Computed values

With r2SCAN+rVV10 with HSE06 band edges, we obtain for substitutional La on the Ba site in Ba₂TiS₄ in Pnma (site 4c at 0.02 0.25 0.17, in the growth that favours it most) (remark: further charges may be stable) a formation energy with Fermi level at valence band top (charge +1) of -1.53 eV and a formation energy with Fermi level at valence band top (charge 0) of 0.95 eV.
Calculations on a Te self-interstitial in BaMgTe₂ in Pnma (in the growth that favours it most) with r2SCAN+rVV10 with HSE06 band edges (remark: further charges may be stable) yield a formation energy with Fermi level in mid gap of 1.15 eV.